DFT results

We ran LDA on Sc4TeSe3 [Pm-3m] (remark: doubtful: it includes the strain energy of another functional's geometry) and found that its ΔH_mix relative to ScSe (Fm-3m) and ScTe (Fm-3m) is 52.09 meV atom⁻¹.
We ran PET-OMat-S (machine-learned potential) on Sc4Te3Se [Pm-3m] (remark: doubtful: the cell and its end members may not have kept one structure) and found that its ΔH_mix relative to ScSe (Fm-3m) and ScTe (Fm-3m) is 38.91 meV atom⁻¹.
When Sc2TeSe [P4/mmm] is calculated with PET-OMat-S (machine-learned potential), the ΔH_mix relative to ScSe (Fm-3m) and ScTe (Fm-3m) is 56.67 meV atom⁻¹.